When a C atom (in C9H15Pt; bonded to H, 2 C and Pt, and to Pt of the surface; one of 2 alike) of the adsorbed product of the step Pt(MeCp)Me3 → C9H15Pt* + H* (Pt(MeCp)Me3 dissociates at a C-H bond of the ring's methyl) on uncovered (111) face of platinum (adsorbate coverage of 0.94 per nm²) is calculated with PBEsol ΔSCF on r2SCAN+rVV10 geometries (remark: its lab check passed, but had no case like this; the program warned about the relaxation's electronic state; the product may have lower forms), the core-level C 1s binding energy (from the Fermi level, calibrated to one measured line) is 284.55 eV.